Computed values

PET-MAD-S 1.6 (machine-learned potential) gives Bi₃Se₂Te₂ [C2/m] a B_0 of 26 GPa. r2SCAN+rVV10 predicts that the (110) surface of La2RhSn4 [Amm2] (6.5 Å film) has a calculated E_gap of 0.00 eV. PBEsol gives CuNi₂Zr [I4/mmm] an elastic stiffness constant C13 of 142.5 GPa, an elastic stiffness constant C33 of 246.9 GPa, an elastic stiffness constant C44 of 86.14 GPa, a Poisson's ratio from the Hill-averaged bulk and shear moduli of 0.329, a polycrystalline longitudinal sound velocity of 5.554 km/s and a polycrystalline shear wave velocity of 2.805 km/s. HSE06 predicts that the (110) face of BRu₃ [Cmcm] (film thickness 8.0 Å) (remark: doubtful: it includes the strain energy of another functional's geometry) has a γ_surf of 3.68 J m⁻². LDA gives MoN₅Ta₂W₂ [P6̄m2] an electronic density of states near the Fermi level (within about 0.4 eV) of 0.377 states/eV per atom. LDA+SOC predicts that In₂Rh [Fm3̄m] has an electronic density of states near the Fermi level (within about 0.2 eV) of 0.528 states/eV per atom and an average Fermi velocity of 8.166 10⁵ m/s. LDA predicts that bismuth replacing selenium (Bi(Se)) (site 6 of 9) in SSe₉Sn₃Ti₂ [P1] (1/18 substitution) (remark: doubtful: it includes the strain energy of another functional's geometry) has a substitutional energy of 0.44 eV. r²SCAN predicts that cobalt replacing iron (Co(Fe)) (next to 12 Fe and 2 Si) in diiron silicide [P4/mmm] (1/16 substitution) has an electronic density of states near the Fermi level (within about 0.4 eV) of 0.488 states/eV per atom, a degree of spin polarisation around E_F of -35.14 %, a total spin moment per cell of 21.9 μ_B and a highest spin moment of any atom of 2.879 μ_B. r²SCAN gives the (100) face of Fe₄Pd₃Pt₂ [C2/m] (film thickness 4.0 Å) a net spin moment of 1.72 μ_B/atom. AM05+SOC gives silicon replacing aluminum (Si(Al)) in Al₂Mn [Fddd] (25% Si doping) (remark: doubtful: the cells may differ in a second way, such as a distortion that only some of them made, so their differences needn't come from the stated change) an electronic density of states near the Fermi level (within about 0.4 eV) of 0.607 states/eV per atom, a total spin moment per cell of 2.538 μ_B, a highest spin moment of any atom of 1.506 μ_B and a highest atom-resolved orbital moment m_L in absolute value of 0.021 μ_B. HSE06 gives a neutral Pd-on-Te antisite in CrPd5Te [P4/mmm] (28-atom cell) (remark: not the ground state) a total spin moment per cell of 14.69 μ_B and a highest spin moment of any atom of 3.615 μ_B. HSE06 predicts that the (010) surface of Ba6Mg2In [Fmmm] (14.9 Å film) (remark: doubtful: it includes the strain energy of another functional's geometry) has a γ_surf of 0.24 J m⁻².